amorphous InGaZnO4, O atom (bonded to 1 In, 1 Ga and 2 Zn; to 1 In, 2 Ga and 1 Zn without the defect; 2.34 Å from the defect) at an O vacancy holding one H (charge -1; as H on metal; the missing O was bonded to 1 In, 1 Ga and 2 Zn; nearest metals Zn at 1.9 Å, Zn at 2.1 Å, In at 2.7 Å, Ga at 2.7 Å and Zn at 3.1 Å); r²SCAN (remark: not checked against measurements; a learned potential made the glass; metals trap two of the electrons, and in HSE06 such forms are almost never as stable as charge +1; without the cell's charged background, about 0.2 eV higher per unit of positive charge; with the core hole its sign may differ); initial-state O 1s binding energy relative to the average for oxygen in the defect-free film: -0.23 eV; defect-induced initial-state shift in the O 1s binding energy of the same atom: 0.01 eV